First-principles data

According to r²SCAN, tetragonal tungsten disilicide (space group I4/mmm, tetragonal) (C11b-type, [111] tensile loading, transverse and shear stresses relaxed) (remark: past the first instability in r2SCAN) has a volume change at 19.7% tensile strain of 13.7 % and a volume change at 20% tensile strain of 13.8 %.
According to r2SCAN on r2SCAN+rVV10 geometries, a surface Si atom (bonded to 3 Ge, and to C of the adsorbate; 0.4 Å below the adsorbate-free surface's top heavy atom) beside reacted GaEt3 (split into C4H10Ga (on Ge) and C2H5 (on Si)) on bare Si0.5Ge0.5(100), with buckled dimers (p(2×2)) (coverage 0.82 per nm²) (remark: one random arrangement of the alloy; other products may be lower) has a ground-state QTAIM charge of Si of 1.03 e and a final-state Bader charge of Si, including the core-hole charge of -0.02 e.
According to HSE06 on r2SCAN+rVV10 geometries, TiO₂:Mg,Sb (rutile, 1 Mg_Ti + 2 Sb_Ti in 16 f.u.) (most stable ordering identified (Cm), optimized at zero stress) (remark: not checked against measurements; the rutile cell can't hold a distortion that may lower it; its symmetry isn't settled) has a theoretical VBM–CBM gap of 3.41 eV.
At the optB88-vdW//rev-vdW-DF2 level, C₂H₅(ads) on PhEt/Mo(110) (PhEt coverage 1.7 nm⁻²) (1.75 nm² cell, PhEt: ethylbenzene) (remark: the same calculation in rev-vdW-DF2 missed its lab check on clean surfaces; the search may have missed a lower arrangement of the layer; the clean surface's cell may differ in width) shows a ΔΔE_ads vs. clean surface (positive = weaker binding) of 0.14 eV.
According to TASK on r2SCAN geometries, InAlP2 (P-4m2) with Be on 12.5% of the Al sites (1.4×10²¹ cm⁻³) (ordered alloy, periodic array of neutral dopants, at the undoped r2SCAN lattice, no spin-orbit coupling) (remark: the same calculation in HSE06 missed its lab check) has an optical effective mass of holes m*_opt of 0.670 m0 and a Drude plasma frequency of 1.67 eV.
According to rev-vdW-DF2, AlH3(N(CH3)3) adsorbed on Al-terminated γ-TiAl(110) precovered with 8.8 Cl per nm² (supercell area of 1.37 nm²) (remark: the surface itself rearranges; the layer rearranges into a lower form than its reference; an adsorbed state may be short-lived; it may split as it lands; the layer has a lower arrangement that the search missed; the search may have missed a lower arrangement of the layer; may include a further rebuilding of the surface; the layer is metastable) has a shortest bond from adsorbate Al to surface Al of 2.82 angstrom, a shortest interfacial H–Al bond, adsorbate H to surface Al of 1.73 angstrom, an internal Al-N bond length of the adsorbate of 2.06 angstrom, an internal C-N bond length of the adsorbate of 1.49 angstrom and an internal Al-H bond length of the adsorbate of 1.72 angstrom.
According to ωB97M-V/C-PCM//B3LYP-D4, F⁻-mediated scission, with NH₄⁺ present, of the Ge-Ge σ bond in GeH(GeH₃)(OH)-GeH₃ in water (cluster model of germanium) (3 additional explicit water molecules, 1 M preassociated etchant, direct pathway without adduct formation) (remark: this method missed its lab check; no saddle was found, so a constrained structure stands in for it) has a ΔG(separated reactants → transition state 2) for forming the Ge–O bond at 25 °C of 126.9 kJ/mol.
According to ωB97X-D3(BJ), the reaction AlH(CH₃)₂ + CH₃C(O)OH → AlH(CH₃C(O)O)(CH₃) + CH₄ in the gas phase has a new Al–O bond length in the first product of 1.92 angstrom, a MBO(Al–O) for the new bond in the first product of 1.23, a Hirshfeld atomic charge of aluminum in product 1 of 0.51 e, a H-C distance (new bond, second product) of 1.10 angstrom and a BO_Mayer(H–C) of the new bond in product 2 of 1.00.
At the r2SCAN+rVV10 level, the reaction O-Co(iPr-amd)* + H2 → O-CoH* + HiPr-amd (co-reactant's ligand exchange; following O-H* + Co(iPr-amd)2 → O-Co(iPr-amd)* + HiPr-amd; the grafted Co is bonded to one O and one OH of the surface; iPr-amd = N,N'-diisopropylacetamidinato) on hydroxylated (101) surface of α-cristobalite SiO₂, 4.9 OH nm⁻², all single silanols (1.63 nm² supercell) (remark: the reference surface isn't in its lowest form; the reference surface relaxed to a lower form) shows a zero-point correction to E_a from the adsorbed state of 0.04 eV, a zero-point vibrational contribution to the energy of the activated complex, relative to the separated reactants of 0.10 eV, a zero-point vibrational contribution to ΔE_ads in the pre-reaction state of 0.06 eV and a difference in zero-point energy between the separated products and the separated reactants (products minus reactants) of 0.20 eV.
According to PBEsol on HSE06 geometries, a complex of a Zr dopant on an Y site and a F dopant on an O site in bixbyite yttria (charge +1, spin 1/2, on the Y site with 6 O at a mean 2.28 Å, about C1 symmetry, nucleus: O with 4 Y at 2.24 to 2.32 Å, 3.9 Å from the atom with the most spin) has a ¹⁷O Fermi contact term of -8.38 MHz, a ¹⁷O anisotropic hfi parameter (A∥ − a)/2 of -1.75 MHz, a ¹⁷O quadrupolar coupling constant C_Q of -0.62 MHz and a Voronoi spin population of the atom of 0.032 electrons.
According to r2SCAN+rVV10, a free-standing (111) film of 2 cation layers cut from polar orthorhombic (Pca21) HfO2 (polar axis c, with 4 × (O replaced by 2 F) on each face per 45 Å² cell) (remark: not checked against measurements; it may have no barrier to the lower form; only metastable) has a cation interlayer distance d_1,2, counted from the positive polar face of 3.103 angstrom.
According to HSE06, O-deficient site (V_O) with added N close to the a-Al₂O₃/a-InGa₃Zn₂O₈ interface (0.7 Å from interface 1 on the amorphous Al₂O₃ side) (remark: one site in one model; the passivant doesn't stay bonded at the defect) has a net spin magnetic moment in charge state +5 of 0.00 Bohr magnetons, a length of the shortest bond formed by the N atom, with O, charge state +5 of 1.180 angstrom and an atomic charge of N in the intrinsic atomic orbital basis, charge state +5 of 0.38 e.
At the r²SCAN level, an O atom (bonded to 3 Ga; 2.68 Å from the defect) at an O vacancy holding one H (charge -1; as H on metal; the missing O was bonded to 2 Ga and 1 Zn; nearest metals Ga at 1.6 Å, Zn at 1.8 Å, Ga at 3.1 Å, Zn at 3.4 Å and Ga at 3.5 Å) in amorphous Ga-Zn-O with Ga:Zn = 2:1 (remark: not checked against measurements; a learned potential made the glass; metals trap two of the electrons; without the cell's charged background, about 0.2 eV higher per unit of positive charge; with the core hole its sign may differ) shows an initial-state contribution to the O 1s binding energy shift from the average over O atoms in the defect-free film of 0.15 eV and an initial-state chemical shift of the O 1s XPS binding energy from the same atom's defect-free value of 0.15 eV.
According to r2SCAN+rVV10//rev-vdW-DF2, the reaction Al(CH3)2Cl* → Al(CH3)2* + Cl* on Al/Ni-terminated NiAl(110) precovered with 2.4 dmap per nm² (1.64 nm² cell, dmap: 1-dimethylamino-2-propoxide) (remark: the same calculation in rev-vdW-DF2 missed its lab check on clean surfaces' barriers; the layer has a lower arrangement that the search missed; any barrier to entering the layer is left out) has a transition-state level on the energy profile, with the gas-phase reactant as zero of -0.54 eV.
According to r²SCAN, an O atom (bonded to 1 Ga and 3 Zn at 1.86 to 2.12 Å) in amorphous Ga-Zn-O with Ga:Zn = 1:2 (quenched structure 3, no defects) (remark: such values missed their lab check; a learned potential made the glass) has a C_Q(¹⁷O) of 2.96 MHz and an asymmetry parameter η of the electric field gradient tensor of 0.74.
At the r2SCAN+rVV10 level, Zn/Ti co-substituted GaN in the layered hexagonal phase, kept flat, with cation-site fractions of 8.33% and 8.33%, respectively (in-plane lattice fixed to that of wurtzite (0001) at -2% biaxial strain, one Ga₄₀Zn₄Ti₄N₄₈ special quasirandom structure) shows a cell volume per cation of 21.88 Å3, a c-to-a ratio of 1.645 and an average biaxial film stress σ_f (compressive negative) of -30.6 GPa.
At the HSE06 (relaxed in HSE06) level, the V_O+H complex in a-InSiO with In:Si = 14:1 (mean across sites) (remark: a learned potential made the glass; not checked against measurements; in r2SCAN it would probably ionise first at some sites) shows a minimum one-step migration barrier of H from a metal cation to a lattice oxygen, giving OH, in the +1 charge state of 1.07 eV and a min. hopping barrier (single hop), H moving among metals, charge state +1 of 1.48 eV.
At the harmonic transition-state theory on rev-vdW-DF2 level, the SiH₄* + I* → SiH₃* + HI* step on Si-terminated NbSi₂(101̄2) bearing an I precoverage of 5.2 atoms per nm² (supercell area of 1.53 nm²) (remark: this method missed its lab check on clean surfaces' barriers; the layer rearranges into a higher form than its reference, and a lower one may exist; the barrier may be too high, as the path starts above the reactants' lowest state) shows a log₁₀(k_1/s⁻¹), forward step, per site with θ = 1 for each adsorbed reactant, T = 200 °C of -10.7, a log₁₀(k_1/s⁻¹), forward step, per site with θ = 1 for each adsorbed reactant, T = 300 °C of -6.6 and a log₁₀(k_1/s⁻¹), forward step, per site with θ = 1 for each adsorbed reactant, T = 400 °C of -3.6.
According to HSE06 on r2SCAN geometries, an O atom (bonded to 5 Zn at 2.05 to 2.36 Å) in amorphous In-Zn-O with In:Zn = 1:2 (quenched structure 3, no defects) (remark: such values missed their lab check; a learned potential made the glass) has a C_Q(¹⁷O) of -2.82 MHz.
At the r²SCAN level, a Ga atom (bonded to 4 O; 2.67 Å from the defect) at interstitial H (charge -1; as a hydroxyl; nearest metals Zn at 2.5 Å, Zn at 2.5 Å, In at 2.7 Å, Ga at 2.7 Å and Zn at 3.2 Å) in amorphous In-Ga-Zn oxide (In:Ga:Zn = 2:1:3) (remark: such values missed their lab check; a learned potential made the glass; it may ionize in a larger cell; metals trap two of the electrons, and in HSE06 such forms are almost never as stable as charge +1) shows a ⁷¹Ga quadrupolar coupling constant C_Q of -23.7 MHz and an asymmetry parameter η of the electric field gradient tensor of 0.77.
At the r²SCAN level, O impurity at the Σ5 (210)[001] symmetric tilt grain boundary in face-centered cubic Ag (1 solute atom per 0.75 nm²) (remark: this method missed its lab check) shows an impurity segregation energy at the preferred site with respect to an interstitial position in bulk Ag (negative = exothermic) of -0.57 eV.
According to HSE06 ΔSCF on r2SCAN+rVV10 geometries, a C atom (in C2H3O2; bonded to 3 H and C) of reacted acetic acid (split into C2H3O2 (on Sn) and H (on O)) on SnO₂(110) (rutile, clean surface) (adsorbed at an areal density of 0.78/nm²) (remark: its lab check passed, but had no case like this; other products may be lower) has a C 1s binding energy (referenced to the vacuum level of the adsorbate-free surface, calibrated to one measured line) of 291.57 eV.
According to PBEsol on r2SCAN geometries, Au migration by the vacancy mechanism in RhAl (space group Pm-3m) (on Al's site, paired with a vacancy of Al, rich limits set by the pure elements or spontaneous vacancies, ignoring other compounds) (remark: the same calculation in r2SCAN missed its lab check; diffusion in real samples may be far faster) has an activation energy for diffusion including vacancy formation in the rhodium-rich limit of 2.84 eV and an activation energy for diffusion including vacancy formation in the aluminum-rich limit of 4.78 eV.
At the r2SCAN+rVV10 level, CoCp2 adsorbed on bare Pt(111) (coverage 0.94 × 10¹⁴ cm⁻², molecular state) (remark: partly dissociated, with a bond stretched by over 18%) shows a Bader charge on the adsorbate (net, positive for electron loss) of 0.40 e, a ΔΦ of -1.79 eV and a modulus of the adsorbate's Hirshfeld-projected spin magnetic moment of 1.43 Bohr magnetons.
According to r2SCAN on HSE06 geometries, a complex of a Sc dopant on a Zr site and an Al dopant on a Zr site in monoclinic zirconium dioxide (charge -1, spin 1/2, about C1 symmetry, nucleus: Zr with 7 O at 2.05 to 2.31 Å, 2.31 Å from the atom with the most spin) (remark: this charge is never the stable one; the isotropic part is numerically unsure by about 3 MHz; the isotropic part lacks core polarization; in a test radical the isotropic part was over 25% off the all-electron value) has a ⁹¹Zr Fermi contact term A_iso of 9.27 MHz.
According to PBEsol on HSE06 geometries, a complex of a H interstitial defect and a B dopant on a C site in zinc-blende silicon carbide (3C polytype, charge +1, spin 1/2, about C2v symmetry, nucleus: B with 1 H at 1.18 Å and 4 Si at 2.01 to 2.03 Å, part of the defect and with the most spin) (remark: probably depends on the cell's size) has an isotropic ¹¹B hyperfine coupling constant of 4.54 MHz, a dipolar hyperfine coupling T of ¹¹B (A∥ = a_iso + 2T) of 11.0 MHz, a ¹¹B quadrupolar coupling constant C_Q of -0.59 MHz and a Voronoi spin population of the atom of 0.144 electrons.
At the rev-vdW-DF2//r2SCAN+rVV10 level, the etch step CF4(g) → CF3 (on 1 O and 1 Sr) + F (on 4 Sr and 1 Ti), with the surface's Ti-O, Sr-O and Sr-O parted (CF4 breaking its C-F bond) on adsorbate-free, SrO-terminated (001) slab of tetragonal SrTiO₃ (1.21 nm² supercell) (remark: not checked against measurements) shows an activation energy E_a, referenced to the adsorbed state of 1.44 eV, a saddle-point energy relative to the separated reactants of 1.23 eV, a reverse barrier of 4.41 eV and an effective activation energy E_a,eff (largest uphill climb from any state to a later one) of 1.44 eV.
According to LC-ωPBE-D3(BJ)/SMD//B3LYP-D4, the aqueous cleavage of the Zr-N bond of ZrF3-NHZr(OH)3 (a cluster model of the oxidised surface of a nitride of Zr) by HF2⁻ (3 further explicit waters, etchant at 1 mol/L, a path on which the metal first binds the new group) (remark: this method missed its lab check; includes the metal's uptake of water; the metal may hold too few waters; forms with a further bridge, which can be much lower, were left out) has a ΔG(separated reactants → transition state 2) for forming the Zr–F bond at 25 °C of -181.7 kJ/mol and a G_rel of the 3rd TS (Zr-N bond-breaking step, T = 25 °C, zero at isolated reactants) of -174.5 kJ/mol.
According to PBEsol, Br diffusion in Rh (bulk) (remark: the same calculation in r2SCAN missed its lab check) has an activation enthalpy of diffusion, including any defect formation enthalpy of 3.32 eV.
According to ωB97X-D3(BJ), the ligand exchange Ti(N(CH₃)₂)4 + SiH₂I₂ → Ti(N(CH₃)₂)3I + SiH₂IN(CH₃)₂ in the gas phase has a distance between the Ti and N atoms of the reacting bond in the first reactant of 1.90 angstrom, a Mayer bond index for the Ti-N bond that reacts in the first reactant of 0.96, a Hirshfeld charge of Ti in the first reactant of 0.51 e, a separation between the Si and I atoms of the second reactant's reacting bond of 2.41 angstrom, a MBO(Si–I) for the reacting bond in the second reactant of 1.18 and a Hirshfeld partial charge on the Si atom of the second reactant of 0.24 e.
At the rev-vdW-DF2//r2SCAN+rVV10 level, the reaction CH3* + H* → CH4(g) (recombinative desorption) at two neighbouring top atoms (C-CH3 and C-H) on otherwise hydrogen-terminated diamond (111) (cell area 0.88 nm²) (remark: r2SCAN+rVV10 missed its lab check on barriers; a spin crossing wasn't calculated; a structure isn't fully relaxed) shows a ΔE‡_rev (adsorbed products → TS) of 0.52 eV.
According to RPBE, 5-atom zinc cluster on the (111) surface of aluminum (no reaction with the surface) (remark: the same calculation in r2SCAN+rVV10 missed its lab check; a larger cell may hold a lower, longer shape) has an energy of the non-flat (heaped or upright) geometry referenced to the flat-lying geometry of 0.23 eV.